First-principles data

Hf₂Mn₂Si₄VZr in Cm, +2.4% strain along the [010] axis, no transverse cell relaxation
functional: GGA-PBEsol
energy relative to the unstrained cell: 6.652 meV/atom
uniaxial stress, positive in tension: 5.784 GPa

Pt₂Se₅Te₃Zr₂ in Pm, uniaxial strain ε = +0.8% along [010]
functional: DFT-LDA
computed band gap: 0.00 eV

Cu₆SbSn in P6̄m2
functional: GAM
volume: 14.9 Å³ per atom

Cd₅Mg₂Te₇ in R3m, ε_biax = +2.25% in the (0001) plane, all other strains zero
functional: r2SCAN meta-GGA
hole mass (harmonic mean over directions): 0.313 m_e
energy relative to the unstrained cell: 9.154 meV/atom
mean in-plane stress, positive in tension: 1.907 GPa